Simulation summary

compound & space group & case & method & remark & result \\
\hline
HfSi$_{5}$Ge$_{6}$ & No. 156 & - & GGA-PBEsol & - & density 4.659 g/cm³; mean distance to the nearest neighbour 2.422 Å; lattice constant a 3.946 Å; lattice constant c 19.95 Å; mean distance from the Hf site to its 4 nearest neighbours 2.614 Å \\
CeFeCoP$_{2}$ & No. 119 & - & GGA-PBE & - & density of states within about 0.2 eV of the Fermi level 1.254 states/eV per atom \\
PdZrP2 & P4/nmm & - & GGA-PBEsol & doubtful: it includes the strain energy of another functional's geometry & formation energy -0.92 eV per atom \\
Ni3Ag3Sn2 & Pm & -0.8% uniaxial strain along [100] & GGA-PBEsol & - & longest distance from Ni to its first shell of neighbours 2.959 Å; mean transverse strain 0.271 % \\
CoZnAsBr & No. 160 & - & LDA & - & formation energy -0.14 eV per atom \\
ordered InP$_{0.5}$As$_{0.5}$ & No. 160 & - & GFN1-xTB (tight binding) & - & elastic constant C44 15.05 GPa; Poisson's ratio (Hill average) 0.361; Vickers hardness (empirical estimate) 2.759 GPa; longitudinal speed of sound in a polycrystal 4.058 km/s; transverse speed of sound in a polycrystal 1.892 km/s; elastic Debye temperature 210.7 K \\
Sr$_{2}$ZrRuO$_{6}$ & No. 87 & +3.6% uniaxial strain along [100] & GGA-PBEsol & - & net magnetic moment 0.20 μB per atom \\
KNiPS$_{4}$ & No. 136 & - & GGA-PBEsol & - & volume 26.1 Å³ per atom \\